Q: What does rev-vdW-DF2 give for AlMo₂N₄W(112̄0) surface (P3m1) (7.4 Å thick film) (remark: doubtful: a missing or small moment may come from starting with too little spin, or none)?
A: The density of states within about 0.2 eV of the Fermi energy is 0.314 states/eV per atom.

Q: What does GAM give for a neutral Ge vacancy (site 1 of 7) in Ge7Si2C3 (Cm) (36-atom cell, from the pure elements) (remark: doubtful: it includes the strain energy of another functional's geometry)?
A: The defect formation energy is 0.2 eV.

Task: estimate the HISS result for the (11-20) surface of RbBiF6 (R-3) (3.9 Å film).
Answer: IP 12.2 eV

Task: estimate the DFT-HSE06 result for neutral La on the Rh site (La_Rh) in Cu₄LaRh₂ (I4/mmm) (28-atom supercell).
Answer: density of states within about 0.4 eV of the Fermi energy 0.488 states/eV per atom

Q: What does DFT-r2SCAN give for Cr substituting for Cu in L11 PtCu (R-3m) (1 in 16) (remark: doubtful)?
A: The cell spin magnetic moment is 3.844 Bohr magnetons.

Task: estimate the r²SCAN+rVV10 result for a sheet of PtVMoSe6 (Cm) (1 layer).
Answer: formation energy from the elements -0.5 eV per atom

Q: What does DFT-r2SCAN give for BaHg₂(110) surface (Imma) (6.5 Å thick film)?
A: The average distance from each atom to its closest neighbor is 3.203 Å, the distance between the top and bottom atomic planes of the slab is 5.747 Å and the shortest interatomic distance d_min is 3.050 Å.

Q: What does MACE-MPA-0 (machine-learned potential) give for neutral Al on the Sc site (Al_Sc) in AlSc₂Y (P4/mmm) (relative to the pure elements, supercell of 32 atoms)?
A: The defect formation energy is -0.4 eV.